* ZrTi7N4 in Amm2, -2% uniaxial strain along [001]: RPBE volume 13.1 Å³ per atom
* GaAlSb2 in P3m1, #156, under uniaxial strain of +0.75% in the [11-20] direction: PBEsol a-axis lattice constant 4.328 Å, cell parameter along the c axis 21.38 Å, density ρ 4.864 g cm⁻³, mean nearest-neighbour (NN) spacing 2.656 Å, minimum first-shell distance around Al 2.658 Å, first-shell Al bond distance (max.) 2.682 Å
* InGa2Al3N6 in P3m1, #156, -1.6% equibiaxial strain in (11-20): PBEsol out-of-plane strain ε⊥ for the (11-20) orientation 1.202 %
* Sn5Ge4Si in Cm, #8: PET-OMat-S (machine-learned potential) enthalpy of formation 0.07 eV atom⁻¹
* SnPtS4 in P2/m, #10: optB88-vdW average electron effective mass 0.48 m_e
* Zn5Se2Te3 in R3m, #160: PBE computed band gap Eg 0.50 eV
* ZnNiPCl in I-4m2, #119: RPBE volume 17.5 Å³ per atom
* HfZrTi2O8 in I-4, #82: HSE06 computed band gap Eg 4.76 eV
* TiO2 in P42nm: PBEsol+U (remark: doubtful) average electron effective mass 0.95 m_e [measured: TiO2 (anatase, I41/amd): electron mass = 1 m_e (smallest effective mass, slightly oxygen-deficient)]
* InGa3Sb4 in P3m1, #156, +1.5% equibiaxial strain in (0001): PBEsol out-of-plane strain ε⊥ for the (0001) orientation -0.669 %
* In2AlN3 in Cmc21: HSE06 computed minimum direct band gap 1.922 eV
* ScInN2 in P4/mmm: GW (G0W0 from PBE) computed band gap Eg 1.23 eV
* GeSi3 in R3m, #160, under 2 GPa pressure: GW (G0W0 from PBE) computed band gap Eg 1.00 eV
* VPt2Se6 in P-3m1, on the lattice of TaPt2Se6: rev-vdW-DF2 mean nearest-neighbour (NN) spacing 2.531 Å, mean bond length between the V site and its 6 nearest neighbours 2.555 Å
* HfTiO4 in I-4m2, #119: LDA hole effective mass (harmonic mean over directions) 2.362 m_e
* ZnSnAs2 in P-4m2: PET-OMat-S (machine-learned potential) min. optical phonon freq. at Γ (imag. as negative) 60.18 1/cm